Calculated properties

Formula & Space group & Functional & Hill-averaged shear modulus G_H [GPa] & Aggregate Young's modulus Y (VRH) [GPa] & Elastic tensor component C11 [GPa] & Elastic tensor component C12 [GPa] & Elastic tensor component C13 [GPa] & Elastic tensor component C33 [GPa] \\
\hline
hexagonal MgFe2 & P6_3/mmc & PET-OMat-S (machine-learned potential) & 59.84 & 147.7 & 177.7 & 57.72 & 44.75 & 182.7 \\
rhombohedral KRbSn2S3 & R-3m & MACE-MPA-0 (machine-learned potential) & 7.16 & 18.95 & 32.89 & 12.44 & 7.98 & 38.93 \\